First-principles data

| Compound | Space group | Case | Method | Remark | Result |
|---|---|---|---|---|---|
| isolated Ru adatom on a pseudomorphic Zn monolayer on Cu(100) | - | - | transition-state theory on r2SCAN+rVV10 | not checked against measurements; a lower site may have been missed; the adatom is metastable, as it's lower once it enters or rearranges the surface; the adatom is partly embedded, or the surface buckles under it; probably depends on the cell's size; functionals disagree on its spin; the added element's arrangement is assumed; the prefactor is assumed, and may be tenfold off | rate per path of the adatom exchange mechanism with a surface-layer atom at 25 °C 270 s⁻¹; rate per path of the adatom exchange mechanism with a surface-layer atom at 100 °C 29000 s⁻¹; rate per path of the adatom exchange mechanism with a surface-layer atom at 250 °C 6.1e+06 s⁻¹; rate per path of the adatom exchange mechanism with a surface-layer atom at 400 °C 1.2e+08 s⁻¹ |
| amorphous indium gallium zinc oxide with an atomic ratio of In:Ga:Zn = 1:3:2 | - | Zn atom (bonded to 3 O; to 4 O without the defect; 3.22 Å from the defect) at interstitial H (charge -1; as a hydroxyl; nearest metals Ga at 2.5 Å, Zn at 2.5 Å, Zn at 2.6 Å, Ga at 2.7 Å and In at 2.9 Å) | DFT (r2SCAN) | not checked against measurements; a learned potential made the glass; metals trap two of the electrons, and in HSE06 such forms are almost never as stable as charge +1; includes a lasting rearrangement of the glass; without the cell's charged background, about 0.2 eV higher per unit of positive charge; with the core hole its sign may differ | initial-state zinc 1s core-electron binding energy minus its mean value in the film without defects 0.23 eV; Zn 1s binding energy shift in the initial-state approximation, relative to the same atom without the defect 0.42 eV |
| elementary step IrF₆* → IrF₅* + F* on CO-covered Ir(211) with 7.3 preadsorbed CO per nm² | - | 1.09 nm² surface supercell | RPBE//rev-vdW-DF2 | the layer has a lower arrangement that the search missed; the barrier may be too high, as the path starts above the reactants' lowest state; the layer rearranges into a higher form than its reference, and a lower one may exist | ETS − EIS, with the adsorbed reactant as initial state 0.91 eV |
| Sc/1T-HfS₂ monolayer with one upper-face S monovacancy (one Sc atom, no substrate) | - | - | HSE06+rVV10 on r2SCAN+rVV10 geometries | the same calculation in r2SCAN+rVV10 missed its lab check; a site away from the opening is lower | binding energy at the most stable site, relative to the free atom (positive = bound) 4.11 eV; energy relative to an adatom on the pristine sheet at its deepest site -0.28 eV |
| Pt(111) surface reaction step Zn(C₂H₅)(s) + PtF₆(s) → Zn(C₂H₅)F(s) + PtF₅(s), with (s) denoting an adsorbed surface species | - | - | harmonic transition-state theory on rev-vdW-DF2 | this method missed its lab check on barriers; the path may rise further; a lower minimum lies just before the saddle; only an estimate, as no saddle converged; further bonds break past the saddle | log₁₀(k1/s⁻¹), forward step, per site with θ = 1 for each adsorbed reactant, T = 200 °C 13.0; log₁₀(k1/s⁻¹), forward step, per site with θ = 1 for each adsorbed reactant, T = 300 °C 13.1; log₁₀(k1/s⁻¹), forward step, per site with θ = 1 for each adsorbed reactant, T = 400 °C 13.1 |
| P-doped amorphous SiO2 (PSG) with eight Si atoms for every P atom (simulation cell Si₃₂P₄O₇₄) | - | reaction P=O + HCl → P(Cl)-OH of one molecule with one P=O bond, at one 1.45 Å bond picked as typical, with the attacked P bonded to O at 1.45, O at 1.57, O at 1.57 and O at 1.58 Å, and the double bond's O to 1 P, with the molecule beside it, before it reacts | r2SCAN+rVV10 | the glass is a bond-switching model | interatomic separation of the attacked P and the double bond's O 1.47 Å; P···Cl separation of the attacked centre and the guest molecule's Cl 3.32 Å; distance d(Cl–H) between the molecule's Cl and the H being transferred 1.35 Å; O–H separation, O of the double bond to the transferred H 1.52 Å |
| 2H-WS₂ (P63/mmc) substitutionally doped with molybdenum to 7.7×10²⁰ cm⁻³ (4.17% of the tungsten sites) | - | bulk layered structure, periodic neutral dopants, host r2SCAN+rVV10 lattice, Wyckoff site symmetry -6m2 | r2SCAN+rVV10 | not checked against measurements | ⟨dNN⟩ around Mo 2.411 Å; Mo displacement from the substitutional site 0.00 Å; ⟨dNN⟩ of the replaced atom in the pure host 2.409 Å |
| Si(110), with one H on each top Si atom | - | etch step F2(g) → F (on a further H) + F (on the site's own Si), with the surface's Si-Si (the named bond) and Si-H parted, which frees HF, with the surface's Si-Si formed (the first reaction of F2 near the Si-Si back bond of (*Si)(*SiH)2SiF), 1.25 nm² cell | r2SCAN+rVV10 | - | change in surface-normal dipole per cell with products adsorbed vs. the pre-reaction surface (outward positive) -0.14 e Å |
| CoAl | Pm-3m | in shear on (001) along [100], other stresses relaxed | DFT (r2SCAN) | run without spin, though a magnetic state lies lower at the highest stress | ΔV/V0 at shear strain γ = 1.4% 0.0 %; ΔV/V0 at shear strain γ = 3.5% 0.1 %; ΔV/V0 at shear strain γ = 7% 0.4 %; ΔV/V0 at shear strain γ = 10.5% 0.9 %; ΔV/V0 at shear strain γ = 14% 1.6 %; ΔV/V0 at shear strain γ = 17.5% 2.4 % |
| InAs(110) at zero adsorbate coverage | - | etch step *InBr2 + Br2(g) → *InBr2-Br + Br (on 1 As), where Br is shared with In (Br2 splitting its Br-Br bond; once the site has reacted with 2 Br2), surface unit cell of 1.57 nm² | r2SCAN+rVV10 | - | d_In-Br (new bond, product) 2.75 Å |
| amorphous oxide of In and Zn in the atomic ratio 5:1 | - | O atom (neighbours In at 2.09 Å (which has 5 O), In at 2.11 Å (5 O), In at 2.35 Å (6 O), In at 2.39 Å (6 O)), defect-free quenched configuration #2, spectral broadening 1 eV, measured ZnO peak used as the energy calibration standard | LAK with a full core hole on r2SCAN geometries | such values missed their lab check; a learned potential made the glass | onset energy of the oxygen K-edge NEXAFS spectrum at the 0.25 Mb level 531.72 eV; absorption-weighted mean photon energy ⟨E⟩ at the O K edge from 528 to 548 eV 537.98 eV; energy of the 1st of 2 peaks in the oxygen K-edge X-ray absorption spectrum 533.4 eV; photon energy of O K-edge absorption peak 2 of 2 536.3 eV |
| (0001) surface of fluorinated α-Al₂O₃, 10.2 F atoms/nm² | - | reaction Al(SCH3)* + F* + CH3SH(g) → Al(SCH3)2* + HF(g) at a top Al atom (originally bonded to 3 F and 3 O), rebuilt surface geometry, in-plane cell area 1.37 nm² | ωB97M-V//r2SCAN+rVV10 | not checked against measurements; the surface has many rebuilt forms, and lower ones may exist | reaction energy of the ligand uptake step 0.57 eV |
| CaF2 | Fm-3m | Sn on Ca's site next to a vacancy of Ca, in the lowest form on its migration path | DFT (r2SCAN) | a rival form or path lies close; not checked against measurements | relaxation volume in charge state 0 1.4 Å³ |
| Si3N4 on the polar faces of GaN | - | interstitial H (charge -1; 4.7 Å into the GaN from the interface at the N face (000-1) of GaN; nearest its centre are H at 0.0 Å, Ga at 1.8 Å and Ga at 1.8 Å) in a stack | PBEsol on HSE06 geometries | atoms' shifts narrowly missed their lab check; one small model of the interface | defect-induced ΔEB(Ga 2p) (initial state, averaged over 2 atoms 1.8 Å from the defect center) -0.66 eV; initial-state contribution to the defect-induced Ga 2p binding-energy shift of an atom 1.9 Å from the defect's center -0.60 eV; average initial-state N 1s BE shift due to the defect for the 2 atoms in the lower-valued of 2 groups 2.3 Å from its center -0.54 eV; defect-induced initial-state N 1s binding-energy shift for one atom 2.3 Å from the defect center (higher-valued of 2 site types at that distance) -0.46 eV; defect-induced ΔEB(N 1s) (initial state, averaged over 3 atoms 2.4 Å from the defect center) -0.71 eV; initial-state contribution to the defect-induced Ga 2p binding-energy shift of an atom 2.6 Å from the defect's center -0.33 eV |
| the aqueous cleavage of the Si-Ge bond of Si(OSiH3)2(GeH3)-GeH3 (a cluster model of SiGe under its native oxide) by F⁻ | - | 3 further explicit waters, etchant at 1 mol/L, associative path | ωB97M-V/SMD//B3LYP-D4 | this method missed its lab check; ωB97M-V's barriers for Ge and SiGe are far above those from measured etch rates | gas-phase ΔEel part of the activation Gibbs energy at 25 °C -123.8 kJ/mol; contribution of implicit solvation to the free energy of activation at 25 °C 83.3 kJ/mol; thermal enthalpy contribution to the Gibbs free energy of activation at 25 °C -4.8 kJ/mol; −TΔ‡S (25 °C) 70.8 kJ/mol |
| TiN(100) (clean surface) | - | intact adsorbed SiI4, adsorption density 0.86 nm⁻² | r2SCAN on r2SCAN+rVV10 geometries | partly dissociated, with a bond stretched by over 18%; at best metastable, as a reacted form is lower | post-adsorption work function φ 4.86 eV |
| Ir atom dissolved interstitially in amorphous GeS₂ | - | charge q = +1, average of all cells | DFT (r2SCAN) | a learned potential made the glass | Bader net charge qB of Ir at the top of the migration barrier 0.12 e; M_tot at the migration TS 0.0 μ_B; distance between Ir and the closest neighboring atom in the activated state of migration 2.25 Å; distortion energy of the amorphous matrix at the saddle point for migration 3.63 eV |
| CH on S's site in free-standing monolayer 1T-ZrS2 | - | - | rev-vdW-DF2 | - | charge state with the lowest formation energy at midgap EF -1 e |
| gas-phase reaction CrI3 → CrI2 + I | - | - | a collision-limit estimate on CCSD(T)//PBE0-D3(BJ) | not checked against measurements; a large T1 diagnostic; the program warned about an electronic state | log10 of the upper limit to the high-pressure-limit rate constant (s⁻¹) at 200 °C -1.5; log10 of the upper limit to the high-pressure-limit rate constant (s⁻¹) at 300 °C 1.7; log10 of the upper limit to the high-pressure-limit rate constant (s⁻¹) at 400 °C 3.9 |
| reaction MoH2Cp2* → MoH2(cyclo[CCHCHCHCH])(Cp)* + H* on Mo(321) precovered with 10.8 O per nm² | - | 1.67 nm² surface supercell | harmonic transition-state theory on r2SCAN+rVV10//rev-vdW-DF2 | the same calculation in rev-vdW-DF2 missed its lab check on clean surfaces' barriers; an adsorbate's ring lies on the surface, and has nearly left its metal; an adsorbed state may be short-lived; it may split as it lands; the barrier may be too low, as DFT didn't follow the whole path; the path may rise further; only an estimate, as no saddle converged; may be too fast, as any rise to the separated fragments isn't counted | log10 of the rate constant of the forward reaction in s⁻¹ at 200 °C 8.0; log10 of the rate constant of the forward reaction in s⁻¹ at 300 °C 8.8; log10 of the rate constant of the forward reaction in s⁻¹ at 400 °C 9.4 |
| adsorbate-free Ge(001)-(2×1) | - | reaction Bi (second layer) + Ge (top layer) → Bi (top layer) + Ge (second layer) (direct exchange between the top two layers; the two bonded atoms swap places directly, with no adatom or vacancy to help), surface cell area 2.56 nm² | transition-state theory on r2SCAN+rVV10 | not checked against measurements; its electronic state is in doubt; may be too high, as neighbouring dimers tilt alike at a saddle | log10 of the rate constant in s⁻¹ at 300 °C 6.1; log10 of the rate constant in s⁻¹ at 400 °C 7.1; log10 of the rate constant in s⁻¹ at 500 °C 7.9 |
| amorphous oxide of Ga and Zn in the atomic ratio 1:2 | - | O atom (bonded to 1 Ga and 2 Zn; 3.36 Å from the defect) at an O vacancy holding one H (charge -1; as H on metal; the missing O was bonded to 2 Ga and 1 Zn; nearest metals Zn at 1.8 Å, Ga at 1.9 Å, Ga at 2.1 Å, Zn at 2.7 Å and Ga at 3.4 Å) | HSE06 on r2SCAN geometries | such values missed their lab check; a learned potential made the glass; metals trap two of the electrons, and in HSE06 such forms are almost never as stable as charge +1 | ¹⁷O quadrupolar coupling constant C_Q 5.55 MHz |
| polar o-Hf₀.₅Zr₀.₅O₂ with 3.12% of the cations replaced by Zn and 1.56% of the O sites left vacant as compensation | - | epitaxial constraint: polar phase (001), biaxial strain 0%, orientation of lowest energy for this phase, 1 SQS, Zr₁₆Hf₁₅ZnO₆₃ | DFT-LDA | not checked against measurements | min(apc, bpc, cpc) 4.995 Å; intermediate edge length of the pseudocubic cell 5.027 Å; largest pseudocubic lattice parameter 5.190 Å |
| the reaction SiH3Cl* → SiH3* + Cl* on Si-terminated NiSi2(111) precovered with 7.8 CO per nm² | - | 1.15 nm² cell | optB88-vdW//rev-vdW-DF2 | the same calculation in rev-vdW-DF2 missed its lab check on clean surfaces' barriers; the layer has a lower arrangement that the search missed; the surface itself rearranges; counts from the reactant's rearranged layer; the top may be too high, as its layer is in a higher form than the reactant's; the layer is metastable; it binds differently on the clean surface | ΔEa,app (covered − clean), with gas-phase reference states 0.55 eV |